{"compound": "Fr3BiF6", "space_group": "P21/c", "method": "r²SCAN", "mean Bader charge (Fr) [e]": 0.93, "mean Bader charge (Bi) [e]": 2.21, "mean Bader charge (F) [e]": -0.83}
{"compound": "MnTi4N5", "space_group": "No. 87", "method": "r²SCAN", "mean Bader charge (Mn) [e]": 1.38, "mean Bader charge (Ti) [e]": 1.88, "mean Bader charge (N) [e]": -1.78}
{"compound": "Ra2MgB6O12", "space_group": "No. 148", "method": "r²SCAN", "mean Bader charge (Ra) [e]": 1.71, "mean Bader charge (Mg) [e]": 1.78, "mean Bader charge (B) [e]": 2.41, "mean Bader charge (O) [e]": -1.64}
{"compound": "Hf3Pt12Al", "space_group": "No. 123", "method": "r²SCAN", "mean Bader charge (Hf) [e]": 2.00, "mean Bader charge (Pt) [e]": -0.67, "mean Bader charge (Al) [e]": 2.08}
{"compound": "CoCu14In", "space_group": "No. 38", "method": "r²SCAN", "mean Bader charge (Co) [e]": 0.02, "mean Bader charge (Cu) [e]": -0.03, "mean Bader charge (In) [e]": 0.38}
{"compound": "Au2F", "space_group": "No. 5", "method": "r²SCAN", "mean Bader charge (Au) [e]": 0.32, "mean Bader charge (F) [e]": -0.65}
{"compound": "Ga2AlVO6", "space_group": "No. 15", "method": "r²SCAN+U", "mean Bader charge (Ga) [e]": 1.95, "mean Bader charge (Al) [e]": 2.60, "mean Bader charge (V) [e]": 1.95, "mean Bader charge (O) [e]": -1.41}
{"compound": "Na2Ba3(CN2)4", "space_group": "No. 14", "method": "r²SCAN", "mean Bader charge (Na) [e]": 0.88, "mean Bader charge (Ba) [e]": 1.58, "mean Bader charge (C) [e]": 1.61, "mean Bader charge (N) [e]": -1.62}
{"compound": "MgPd4Zn2Ge", "space_group": "No. 123", "method": "r²SCAN", "mean Bader charge (Mg) [e]": 1.61, "mean Bader charge (Pd) [e]": -0.69, "mean Bader charge (Zn) [e]": 0.41, "mean Bader charge (Ge) [e]": 0.33}
{"compound": "SrAgSi", "space_group": "No. 119", "method": "r²SCAN", "mean Bader charge (Sr) [e]": 1.41, "mean Bader charge (Ag) [e]": -0.73, "mean Bader charge (Si) [e]": -0.68}
{"compound": "La4RuIr", "space_group": "No. 15", "method": "r²SCAN", "mean Bader charge (La) [e]": 0.98, "mean Bader charge (Ru) [e]": -1.86, "mean Bader charge (Ir) [e]": -2.07}
{"compound": "LaMgCu17", "space_group": "R3m", "method": "r²SCAN", "mean Bader charge (La) [e]": 1.51, "mean Bader charge (Mg) [e]": 1.61, "mean Bader charge (Cu) [e]": -0.18}